Computed values

| Formula | Case | Theory | Remark | Result |
|---|---|---|---|---|
| β-Si3N4(0001) with NH2 and NH coverages of 6.0 and 6.0 nm⁻² | etch step (*N)SnF3 + HCl(g) → *NH + SnClF3(g) (HCl breaking the last Sn-N back bond; once the site has reacted with 2 HF; Sn in place of the reacting Si atom; the site also has a dative bond to *NH; the site also has a dative bond to *NH2), in-plane cell area of 1.50 nm² | transition-state theory on HSE06-D3(BJ)//r2SCAN+rVV10 | r2SCAN+rVV10 missed its lab check on barriers; a higher saddle may lie on the way; the products lie above the transition state; the saddle covers only a later part of the step | log10 of the reaction rate per free site in s⁻¹ from the gas phase at 1 Torr and 250 °C -2.1; log10 of the reaction rate per free site in s⁻¹ from the gas phase at 1 Torr and 600 °C -0.4 |
| amorphous ternary oxide containing indium and gallium in a mole ratio of 1 to 1 | O atom (neighbours Ga at 1.83 Å (which has 4 O), Ga at 1.86 Å (5 O), Ga at 2.05 Å (5 O); H at 2.28 Å; 2.28 Å from the defect) at interstitial H (charge -1; as H on metal; nearest metals Ga at 1.5 Å, Ga at 1.7 Å, Ga at 2.9 Å, In at 3.0 Å and In at 3.3 Å) | LAK ΔSCF on r2SCAN geometries | not checked against measurements; a learned potential made the glass; usually not the lowest form at this charge; without the cell's charged background, about 0.2 eV higher per unit of positive charge | O 1s BE shift vs. mean O BE of the defect-free film 0.02 eV |
| α-gallium(III) nitride | zinc-vacancy pair (Zn(Ga)–V(Ga)), spin-polarized, total moment 3 μB at charge state -1 and 2 μB at charge state -2 | HISS | the spin is unsure; the pair isn't bound at some charges | generalised configuration coordinate offset ΔQ between the -1 and -2 charge states 1.83 amu^½ Å; maximum atomic displacement between charge states -1 and -2 0.12 angstrom |
| 4H-silicon carbide | magnesium-titanium pair (Mg(Si)–Ti(Si)), both on k sites of Si, spin moment 2 μB in charge state 0 and 1 μB in charge state -1 | HSE06 | the spin is unsure; such values missed their lab check | emission linewidth at 0 K for electron capture by the 0 charge state 0.33 eV |